[DFT (r2SCAN)] Y2CuZn3Al4 (P-4m2): resistivity times mean free path along worst axis = 16.5 ×10⁻¹⁶ Ω m²
[DFT (r2SCAN)] YTa2Pd9 (P4/mmm): resistivity times mean free path along worst axis = 36.9 ×10⁻¹⁶ Ω m², spin polarisation of current = 21 %